First-principles data

Q: What does r2SCAN+D3(BJ) give for monoclinic NbWSe4 [Pm]?
A: The formation energy is -0.79 eV/atom.

Q: What does PBEsol give for trigonal Ru5RhPt2 [P3m1] (+1.5% uniaxial strain along [11-20])?
A: The electronic DOS in a window of about ±0.2 eV centered on the Fermi energy is 1.022 states/eV per atom, the energy difference ΔE with respect to the unstrained lattice is 3.804 meV/atom and the uniaxial stress (tension positive) is 5.977 GPa.

Task: estimate the PET-OMAD-S (machine-learned potential) result for tetragonal TaMoN [P4/nmm] (-1% uniaxial strain along [001]).
Answer: energy difference ΔE with respect to the unstrained lattice 1.839 meV/atom and uniaxial stress (tension positive) -4.920 GPa

Q: What does HSE06 give for monoclinic YAgSSe [P21] (at 6 GPa)?
A: The cell length a is 4.038 Å, the lattice constant b is 6.504 Å, the lattice constant c is 6.498 Å, the crystal density is 5.992 g/cm3, the mean nearest-neighbour distance is 2.622 Å and the minimum distance from Y to its nearest neighbors is 2.677 Å.

Q: What does PET-OMat-S (machine-learned potential) give for orthorhombic Ag2CdSnSe3Te [Amm2]?
A: The bulk modulus is 39 GPa.

Experiment gives SrNb2O6 (monoclinic, P21/c) at ambient pressure a density of 5.11 g/cm³ (298 K).
Q: What does r2SCAN give for trigonal SrNb2O6 [P-31m] (at 7.5 GPa)?
A: The cell length a is 5.273 Å, the lattice constant c is 5.008 Å, the crystal density is 5.088 g/cm3, the mean nearest-neighbour distance is 2.028 Å and the average distance from the Nb site to its 6 nearest neighbors is 1.973 Å.

Task: estimate the HSE06 result for rhombohedral SrB2PtO6 [R-3] (-2.4% biaxial strain in the (0001) plane).
Answer: atomic volume 11.3 Å³/atom

Q: What does r2SCAN+SOC give for trirutile MgTa2O6 (+3% uniaxial strain along [110])?
A: The directionally averaged hole effective mass (harmonic mean) is 2.196 m₀, the energy difference ΔE with respect to the unstrained lattice is 11.30 meV/atom and the uniaxial stress (tension positive) is 10.36 GPa.

Task: estimate the GAM result for tetragonal Hf2MnCdC [P4/mmm] (remark: doubtful: a missing or small moment may come from starting with too little spin, or none).
Answer: formation energy 0.11 eV/atom

Q: What does PET-OMat-S (machine-learned potential) give for tetragonal BaAl2SnO6 [P4/mmm] (at 12 GPa)?
A: The atomic volume is 10.4 Å³/atom.

Task: estimate the HSE06 result for hexagonal NaNbSe2 [P-6m2] (on the lattice of NaNbS2).
Answer: mean nearest-neighbour distance 2.600 Å and average distance from the Se site to its 3 nearest neighbors 2.549 Å

Q: What does rVV10 give for monoclinic C2CuN2Se2 [C2/m] (at 1 GPa)?
A: The computed VBM–CBM gap is 0.00 eV.